DFT results

crystal  space group  system  theory  remark  result
ThBiSe  P4/nmm  Zr substituting for Th, 1 in 8  r²SCAN+SOC  doubtful  density of states within about 0.4 eV of the Fermi energy 0.566 states/eV per atom
TiMo2TaS8  Pmm2  Cl substituting for S (next to 1 Mo and 2 Ti), 1 in 32  rev-vdW-DF2  -  density of states within about 0.4 eV of the Fermi energy 0.460 states/eV per atom
SrCuP  P63/mmc  -  TPSS  -  density of states within about 0.4 eV of the Fermi energy 0.153 states/eV per atom
NbWMo2S8  Pmm2, orthorhombic  -  PBEsol  -  density of states within about 0.4 eV of the Fermi energy 0.226 states/eV per atom
W2NbVO8  Cmm2, orthorhombic  -  PBE  -  density of states within about 0.4 eV of the Fermi energy 0.364 states/eV per atom; spin polarisation near the Fermi level 2.39 %
GeSb2Se4  R-3m, rhombohedral  neutral Ge vacancy defect (VGe), 28-atom supercell  PBEsol  -  density of states within about 0.4 eV of the Fermi energy 0.392 states/eV per atom
Ru3Rh2Al5  C2/m, monoclinic  -  PBEsol  doubtful  density of states within about 0.4 eV of the Fermi energy 0.453 states/eV per atom
SrPtAs  P63/mmc  -  r²SCAN  doubtful  density of states within about 0.4 eV of the Fermi energy 0.508 states/eV per atom
RuIr2NiSi8  P2/m  -  PBEsol  -  density of states within about 0.4 eV of the Fermi energy 0.363 states/eV per atom
ZrMo3Te8  Pm, monoclinic  -  LDA  -  density of states within about 0.4 eV of the Fermi energy 0.512 states/eV per atom
Mo3Ag  P2/m  neutral N interstitial, 24-atom cell  LDA  -  density of states within about 0.4 eV of the Fermi energy 0.690 states/eV per atom
WVS4  P-6m2  neutral Cu interstitial, 24-atom cell  r²SCAN  doubtful  density of states within about 0.4 eV of the Fermi energy 0.288 states/eV per atom
Ti3VSi2Ge2  Pmmm, orthorhombic  Al substitutional on Ge (Al_Ge), 1/8 substitution  r²SCAN  -  density of states within about 0.4 eV of the Fermi energy 0.604 states/eV per atom
PbSiCSn  Cm, monoclinic  -  MS2  doubtful  density of states within about 0.4 eV of the Fermi energy 0.297 states/eV per atom
AlB2-type TaB2  P6/mmm  neutral N interstitial, under +0.75% of biaxial strain in the (0001) plane, 24-atom cell  r²SCAN  -  density of states within about 0.4 eV of the Fermi energy 0.279 states/eV per atom
Sc3Al  P63/mmc, hexagonal  Y substitutional on Sc (YSc), x_Y = 8.33%  LDA  -  density of states within about 0.4 eV of the Fermi energy 1.351 states/eV per atom
Ta3Ru5B2  P4/mbm  -  PBE  -  density of states within about 0.4 eV of the Fermi energy 0.248 states/eV per atom
Si2CGe  Cm, monoclinic  neutral Si vacancy defect (VSi) (site 1 of 6), 36-atom supercell  PBE  -  density of states within about 0.4 eV of the Fermi energy 0.142 states/eV per atom
HfTi2N3  I4/mmm, tetragonal  vanadium substitutional on Hf, 1/5 substitution  PBEsol  -  density of states within about 0.4 eV of the Fermi energy 0.419 states/eV per atom
Pt2TiAl6  C2/m  Pb substituting for Al (4-fold site), 1 in 24  r²SCAN  -  density of states within about 0.4 eV of the Fermi energy 0.556 states/eV per atom
Cu3SbSe4  I-42m, tetragonal  Ge substitutional on Sb (GeSb), 1/4 substitution  SCAN  -  density of states within about 0.4 eV of the Fermi energy 0.387 states/eV per atom
MnCoPd3Pt3  P-4m2, tetragonal  -  PBEsol  -  density of states within about 0.4 eV of the Fermi energy 1.150 states/eV per atom; spin polarisation near the Fermi level -26.79 %; maximum local spin moment 3.721 Bohr magnetons
Zr2Rh  I4/mcm  Au substituting for Rh, 1 in 8  LDA  -  density of states within about 0.4 eV of the Fermi energy 1.256 states/eV per atom
Mn5Si3-type Nb5Si3  -  neutral Nb vacancy defect (VNb) (15-fold site), 32-atom supercell  PBE  -  density of states within about 0.4 eV of the Fermi energy 0.640 states/eV per atom
TiMoAl4  Amm2, orthorhombic  -1% biaxial strain in the (010) plane, indexed on the ordered cell  LDA  -  density of states within about 0.4 eV of the Fermi energy 0.612 states/eV per atom
ordered Ge0.5SiSn0.5C  Cm, monoclinic  -  r²SCAN+D3(BJ)-ATM  -  density of states within about 0.4 eV of the Fermi energy 0.204 states/eV per atom
NbWS4  P-6m2, hexagonal  neutral O interstitial defect (O_i), 24-atom supercell  r²SCAN  -  density of states within about 0.4 eV of the Fermi energy 0.274 states/eV per atom
RuIr3O8  Cmmm  -  PBEsol  -  density of states within about 0.4 eV of the Fermi energy 0.485 states/eV per atom
BiRuO3  R3c, rhombohedral  -  PBE  doubtful  density of states within about 0.4 eV of the Fermi energy 0.575 states/eV per atom
PtCuAl4  I422, tetragonal  -  PBE  -  density of states within about 0.4 eV of the Fermi energy 0.362 states/eV per atom
ordered Sn0.25Si1.25Ge0.5C  P3m1, trigonal  neutral Si-on-Ge antisite (SiGe) (3-fold site), 48-atom supercell  PBE  -  density of states within about 0.4 eV of the Fermi energy 0.150 states/eV per atom
In2Al2N3P  Pmm2, orthorhombic  Mg substitutional on Al (MgAl) (next to 2 N), 1/8 substitution  r²SCAN  -  density of states within about 0.4 eV of the Fermi energy 0.089 states/eV per atom